We ran r²SCAN+U on Ba7Mn(BO3)6 (space group R-3, No. 148) and found that its 2p orbital population per O atom (occupied states) is 5.1 and its mean energy of the filled oxygen 2p states measured from the valence band edge is -2.34 eV. When Ba2CaBiO6 (space group Fm-3m) is calculated with r2SCAN, the avg. Bader charge (Ba) is 1.61 e, the avg. Bader charge (Ca) is 1.57 e, the avg. Bader charge (Bi) is 2.62 e and the avg. Bader charge (O) is -1.23 e. We ran r2SCAN on Sc2MgNb (space group Cmmm) and found that its cell volume per atom is 22 Å³ per atom. We ran r2SCAN on Ca5AgAu2 (space group I4/mcm) and found that its width of the hyperbolic region is 0.00 eV and its mean interband ε″ (800–2500 nm) is 37. When CsLi2CeCl6 (space group R-3, No. 148) is calculated with r²SCAN+U, the first-neighbor distance r(Li–Cl) is 2.55 angstrom, the first-neighbor distance r(Ce–Cl) is 2.76 angstrom and the first-neighbor distance r(Cs–Cl) is 3.49 angstrom. When YNi2AsN (space group Cmcm) is calculated with r2SCAN, the calculated bandgap is 0.0 eV. We ran r²SCAN+rVV10 on La6SbTe5 (space group C2/m) and found that its ρλ figure of merit along the worst transport axis is 18.1 ×10⁻¹⁶ Ω m². We ran r2SCAN on CaYCuS3 (space group Cmcm, No. 63) and found that its Vzz(Cu) is 1.25 ×10²¹ V/m², its (Vxx − Vyy)/Vzz at the Cu site is 0.50, its modulus of the copper nuclear quadrupole coupling e²Qq/h is 6.63 MHz and its highest ν_NQR(Cu) is 3.46 MHz. When Sc6GeAs5 (space group C2/m, No. 12) is calculated with r2SCAN, the imaginary part of the interband dielectric function at 3 eV is 12 and the imaginary part of the interband dielectric function at 5 eV is 8.0. We ran r²SCAN+rVV10 on ordered K0.5Na1.5AuBi (space group Pm, No. 6) and found that its 6p orbital population per Bi atom (occupied states) is 4.2 and its mean energy of the filled bismuth 6p states measured from the valence band edge is -1.58 eV. We ran r²SCAN+rVV10 on ZnInSbF6 (space group P3, No. 143) and found that its energy separation between the two highest valence bands is 1.81 eV. We ran r2SCAN on orthorhombic silver nitrate and found that its shear modulus μ is 8.7 GPa, its Young's modulus is 24.0 GPa, its Poisson's ratio ν is 0.39, its density is 4.44 g/cm3, its bulk modulus B is 31.7 GPa and its A^U is 0.84. In the lab, it shows a density of 4352 kg/m³ (orthorhombic, 293 K) and a bulk modulus of 28.8 GPa. When Ti3Pt4Al (space group Pmma, No. 51) is calculated with r2SCAN, the calculated bandgap is 0.0 eV. We ran HSE06 on Ra2MnCl6 (space group P21/c, No. 14) and found that its largest magnitude of the magnetisation integrated over one Mn-centred atomic sphere is 4.47 μB. We ran r²SCAN+U on CeHg2In3Cl6 (space group C2/m) and found that its magnetization is 0.029 T. We ran r2SCAN on MgNi3Si2 (space group P6/mmm) and found that its magnetic moment per atom is 0.0 μB/atom. When Ti3Ir2Si3 (space group Cmcm, No. 63) is calculated with r2SCAN, the unscreened free-electron (Drude) plasma energy is 3.09 eV, the lowest bare plasma energy over all polarisations is 2.95 eV, the lowest plasmon excitation energy is 20.98 eV, the absorptance averaged over the solar spectrum in the opaque limit is 47 %, the daylight transmission at 10 nm thickness is 21 % and the width of the hyperbolic region is 0.00 eV. When In2GeTe4 (space group I-4, No. 82) is calculated with HSE06, the calculated smallest direct gap is 1.68 eV, the calculated band gap with SOC is 1.01 eV and the calculated direct band gap with SOC is 1.51 eV. We ran r2SCAN on Mg4AgZn3 (space group R-3m, No. 166) and found that its bulk modulus B0 is 61 GPa. When Ca2SiSe4 (space group Ama2) is calculated with r²SCAN+rVV10, the distance to the convex hull is 26 meV per atom, the atomisation energy per atom is 4.39 eV/atom and the density is 3.93 g/cm3. We ran r2SCAN on YPd6Cu5 (space group Cmmm, No. 65) and found that its imaginary part of the interband dielectric function at 0.5 eV is 76, its imaginary part of the interband dielectric function at 0.75 eV is 34, its imaginary part of the interband dielectric function at 1 eV is 24, its imaginary part of the interband dielectric function at 1.25 eV is 23, its imaginary part of the interband dielectric function at 1.5 eV is 21 and its imaginary part of the interband dielectric function at 2 eV is 20. We ran r²SCAN+U+rVV10 on HgCrBr3 (space group R-3) and found that its mean combined spin moment of each Cr atom and the polarization it induces is 3 μB. When NiSe4 (space group P21/c, No. 14) is calculated with r²SCAN+rVV10, the nearest-neighbour Se–Se distance is 2.32 angstrom and the first-neighbor distance r(Ni–Se) is 2.38 angstrom. When Al4SnTe7 (space group Pmn21, No. 31) is calculated with r²SCAN+rVV10, the density-of-states mass of conduction electrons is 2.8 m₀, the effective density of states in the conduction band at 300 K is 1.2e+20 cm^-3, the CB1–CB2 separation is 0.00 eV, the effective mass of holes is 1.5 m₀, the density of states effective mass of holes is 2.8 m₀ and the NV (300 K) is 1.1e+20 cm^-3. We ran r2SCAN on Zr2TaNi (space group P4/mmm, No. 123) and found that its width of the hyperbolic region is 0.00 eV and its mean interband ε″ (800–2500 nm) is 58. We ran r2SCAN on Li2Sc2PaSe6 (space group C2/m, No. 12) and found that its NV (300 K) is 1.3e+21 cm^-3, its E(VB) − E(VB−1) in the spin channel of the valence-band maximum is 1.62 eV and its depth of the opposite-spin valence-band top below the VBM is 1.57 eV. When Ba2LaWO6 (space group C2/m, No. 12) is calculated with r²SCAN+U shifted to the HSE06 gap, the calculated absorption edge offset above Eg is 1.50 eV, the E_onset (direct absorption, α = 10/μm) is 2.61 eV, the direct contribution to the absorption coefficient at 589 nm is 0.15 per μm and the photovoltaic efficiency limit of a 0.5 μm film from direct optical transitions is 6.5 %. When NiTe2O5 (space group Pnma, No. 62) is calculated with r²SCAN+U, the bulk/shear modulus ratio is 2.12, the P-wave velocity VP is 4.04 km s⁻¹, the S-wave velocity VS is 2.17 km s⁻¹, the mean acoustic wave velocity is 2.43 km s⁻¹, the Debye temp. is 297 K and the minimum lattice thermal conductivity is 0.79 W/m·K. We ran r²SCAN shifted to the HSE06 gap on PdP3O9 (space group Cc) and found that its static refractive index n(0) is 1.83, its ion-clamped dielectric constant is 3.34, its n(589 nm) is 1.92, its static electronic birefringence is 0.013, its birefringence Δn at 589 nm is 0.030 and its E_onset (direct absorption, α = 1/μm) is 2.46 eV. We ran r2SCAN on Ag2Pd(NO2)4 (space group P21/c, No. 14) and found that its bulk modulus B0 is 24 GPa. We ran r2SCAN on Ca2Cu3AuAs4 (space group P-4m2, No. 115) and found that its CIELAB lightness L* is 70, its CIELAB red-green coordinate a* is 0.00, its color parameter b* is -2 and its chroma in the CIE L*a*b* colour space is 2. When (NH4)4P2O7 (space group C2/c, No. 15) is calculated with r²SCAN+rVV10, the bulk modulus B0 is 42 GPa.